Within r2SCAN with spin–orbit coupling, BaGa2SnSe6 (space group C2/c, monoclinic) is found to have a r²SCAN bandgap including SOC of 0.95 eV. Experimentally, BaGa2SnSe6 (trigonal, R3) has a band gap of 1.95 eV.
Within r2SCAN meta-GGA, Mg4PtCu (space group I422, tetragonal) is found to have a magnesium electric field gradient (V_zz) of -2.34 ×10²¹ V/m², a η of the EFG at Mg of 0.46, a Mg quadrupolar coupling constant C_Q (absolute value) of 11.2 MHz, a max. NQR freq. (Mg) of 3.25 MHz, a copper electric field gradient (V_zz) of -7.68 ×10²¹ V/m² and a η of the EFG at Cu of 0.00.